Calculated properties

Calculations on the intermediate in the aqueous cleavage of the Si-N bond of Si(OH)3-NH2 (a cluster model of silicon nitride) by HF (4 further explicit waters, etchant at 1 mol/L, associative path; at this point: adduct) with B3LYP-D4/C-PCM yield a distance between the central Si and the leaving N of 1.937 Å, a new Si–F bond length of 1.712 Å and an angle between the newly formed bond and the leaving-group bond of 180 deg.
Calculations on the first intermediate in the aqueous cleavage of the Si-N bond of Si(OH)3-NHSiH3 (a cluster model of silicon nitride) by F⁻ (4 further explicit waters, etchant at 1 mol/L, associative path; at this point: adduct) with B3LYP-D4/C-PCM yield a distance between the central Si and the leaving N of 1.736 Å, a new Si–F bond length of 1.757 Å and an angle between the newly formed bond and the leaving-group bond of 90 deg.
Calculations on the fifth transition state in the aqueous cleavage of the Si-N bond of Si(NH2)2(OH)-NH2 (a cluster model of silicon nitride) by H3PO4 with H3O⁺ (3 further explicit waters, etchant at 1 mol/L, its parts already together, associative path; at this point: Si-N breaks) with B3LYP-D4/C-PCM yield a distance between the central Si and the leaving N of 2.859 Å and an imaginary frequency magnitude of 152 cm-1.
Calculations on the third intermediate in the aqueous cleavage of the Si-N bond of Si(NH2)F2-N(SiH3)2 (a cluster model of silicon nitride) by F⁻ with NH4⁺ (3 further explicit waters, etchant at 1 mol/L, its parts already together, associative path; at this point: adduct) with B3LYP-D4/C-PCM yield a distance between the central Si and the leaving N of 1.830 Å, a new Si–O bond length of 1.765 Å and an angle between the newly formed bond and the leaving-group bond of 94 deg.
With B3LYP-D4/C-PCM, we obtain for TS1 for Si–N bond cleavage in Si(NH₂)₂F–NHSiH₃ (silicon nitride cluster model) by OH⁻ in water (6 further explicit waters, etchant at 1 mol/L, associative path; at this point: Si-O forms and H transfer) a distance between the central Si and the leaving N of 1.720 Å, an imaginary frequency magnitude of 105 cm-1, a Si···O distance for the bond being formed of 2.647 Å and an attack angle relative to the bond to the leaving group of 78 deg.
With B3LYP-D4/C-PCM, we obtain for the tenth transition state in the aqueous cleavage of the Si-N bond of Si(NH2)3-N(SiH3)2 (a cluster model of silicon nitride) by HF with H3PO4 (3 further explicit waters, etchant at 1 mol/L, its parts already together, associative path; at this point: Si-N breaks) a distance between the central Si and the leaving N of 2.841 Å and an imaginary frequency magnitude of 88 cm-1.
Calculations on the second transition state in the aqueous cleavage of the Si-N bond of Si(OH)3-N(CH3)SiH3 (a cluster model of SiCN) by HF with H3O⁺ (3 further explicit waters, etchant at 1 mol/L, its parts already together, associative path; at this point: Si-N breaks) with B3LYP-D4/C-PCM yield a distance between the central Si and the leaving N of 2.760 Å and an imaginary frequency magnitude of 65 cm-1.
With B3LYP-D4/C-PCM, we obtain for the intermediate in the aqueous cleavage of the Si-N bond of Si(OPO(OH)2)(OH)2-NHSiH3 (a cluster model of nitride in phosphoric acid) by HO2⁻ (keeping its O-O bond) (3 further explicit waters, etchant at 1 mol/L, associative path; at this point: adduct) a distance between the central Si and the leaving N of 1.951 Å.
Calculations on the second TS of Si-N bond breaking in the Si₃N₄ model cluster Si(NHSiH₃)(OH)₂-NHSiH₃ by H₃PO₄ together with H₃O⁺ in aqueous solution (3 further explicit waters, etchant at 1 mol/L, its parts already together, associative path; at this point: Si-N breaks) with B3LYP-D4/C-PCM yield a distance between the central Si and the leaving N of 2.568 Å and an imaginary frequency magnitude of 91 cm-1.
Calculations on the first transition state in the aqueous cleavage of the Si-N bond of SiF2-NH in the ring SiF2NH(SiH2NH) (a cluster model of silicon nitride) by water (3 further explicit waters, in pure water, associative path; at this point: Si-O forms) with B3LYP-D4/C-PCM yield a distance between the central Si and the leaving N of 1.730 Å, an imaginary frequency magnitude of 77 cm-1, a Si···O distance for the bond being formed of 2.416 Å and an attack angle relative to the bond to the leaving group of 168 deg.
Calculations on the third saddle point on the path by which HF cleaves the Si–N bond of the silicon nitride model compound Si(NH₂)₂(OH)-NHSiH₃ in water (6 further explicit waters, etchant at 1 mol/L, associative path; at this point: H transfer) with B3LYP-D4/C-PCM yield a distance between the central Si and the leaving N of 1.732 Å and an imaginary frequency magnitude of 516 cm-1.
Calculations on the transition state of the gas-phase ligand exchange Sn(N(CH3)2)4 + SiH2Cl2 → Sn(N(CH3)2)3Cl + SiH2ClN(CH3)2 (singlet path) with ωB97X-D3(BJ) yield an incipient Si–N bond distance of 1.91 Å and a Mayer bond order (MBO) of the Si–N bond being formed of 0.72.
Calculations on the third intermediate in the aqueous cleavage of the Si-N bond of Si(NH2)3-NH2 (a cluster model of silicon nitride) by acid hydrolysis with H3O⁺ (6 further explicit waters, etchant at 1 mol/L, associative path; at this point: adduct) with B3LYP-D4/C-PCM yield a distance between the central Si and the leaving N of 1.953 Å, a new Si–O bond length of 1.668 Å and an angle between the newly formed bond and the leaving-group bond of 88 deg.
With B3LYP-D4/C-PCM, we obtain for TS2 (SiF₃-NHSi(CH₃)₃ + H₃PO₄, Si–N cleavage, SiCN cluster model, aq.) (3 further explicit waters, etchant at 1 mol/L, associative path; at this point: H transfer) a distance between the central Si and the leaving N of 1.765 Å and an imaginary frequency magnitude of 707 cm-1.
With B3LYP-D4/C-PCM, we obtain for the third intermediate in the aqueous cleavage of the Si-N bond of Si(CH2SiH3)(OH)2-NHSiH3 (a cluster model of SiCN) by F⁻ with NH4⁺ (3 further explicit waters, etchant at 1 mol/L, its parts already together, associative path; at this point: adduct) a distance between the central Si and the leaving N of 2.173 Å, a new Si–F bond length of 1.751 Å and an angle between the newly formed bond and the leaving-group bond of 174 deg.
With B3LYP-D4/C-PCM, we obtain for the first transition state in the aqueous cleavage of the Si-N bond of Si(OSi(OH)3)(OH)2-NHSiH3 (a cluster model of nitride with silica on it) by H2PO4⁻ (3 further explicit waters, etchant at 1 mol/L, associative path; at this point: Si-O forms) a distance between the central Si and the leaving N of 1.879 Å, an imaginary frequency magnitude of 66 cm-1, a Si···O distance for the bond being formed of 2.536 Å and an attack angle relative to the bond to the leaving group of 177 deg.